DFT results

The complex formed by a niobium-for-tin substitution and an aluminum-for-tin substitution in tetragonal rutile SnO2 (charge +1, spin 1/2, about Cs symmetry, nucleus: Nb with 6 O at 1.89 to 2.08 Å, part of the defect, 4.69 Å from the atom with the most spin) was studied in r2SCAN on HSE06 geometries (remark: not checked against measurements), where its ⁹³Nb quadrupole coupling constant e²Qq/h equals -62.7 MHz.